According to rMS-RPBEl, C8H10P2 in P21/c (under an applied pressure of 4 GPa) has a calculated band-gap energy of 3.19 eV.
According to HSE06+D3(BJ), VPt3Se4Te4 in P3m1 (moments aligned ferromagnetically) has a calculated band-gap energy of 0.00 eV.
At the vdW-DF2 level, Ge2Cd2STe3 in P4/mmm shows a calculated band-gap energy of 0.00 eV.
At the hybrid DFT (HSE06) level, CdGa2SiO6 in R3 shows a calculated band-gap energy of 3.99 eV.
According to DFT-PBEsol, BaTaCoO6 in P312 (on the lattice of BaTaRhO6) has a calculated band-gap energy of 0.00 eV.
According to hybrid DFT (HSE06), BaLuCuS3 in Cmcm has a calculated band-gap energy of 2.11 eV.
According to hybrid DFT (HSE06), Cs3SO4F in I4/mcm has a calculated band-gap energy of 6.83 eV.
According to AM05, ZrGa2-type TiAl2 has a calculated band-gap energy of 0.00 eV.
According to MS-PBEl, Ca2Ag2ZnNi7 in Pm has a calculated band-gap energy of 0.00 eV.
At the MS2 level, Ru in Fm-3m shows a calculated band-gap energy of 0.00 eV. In the lab, Ru (phase not stated) shows a band gap of 0 eV (a metal, no gap).
According to DFT-PBEsol, InGa6As7 in R3m (on the lattice of InGa6P7) has a calculated band-gap energy of 0.68 eV.
According to evGW0@PBEsol, Cu3As in Pm-3m has a calculated band-gap energy of 1.28 eV.
At the DFT (LDA) level, Pd6CuAu in P2/m shows a calculated band-gap energy of 0.00 eV.
According to hybrid DFT (HSE06), YPtNi3Pd in Imma has a calculated band-gap energy of 0.00 eV.
At the evGW@r2SCAN level, CTe2 in Pbcn shows a calculated band-gap energy of 2.72 eV.
According to DFT-PBEsol, K2BaIrO4 in I-4m2 (+2% biaxial strain in the (001) plane) has a calculated band-gap energy of 0.46 eV.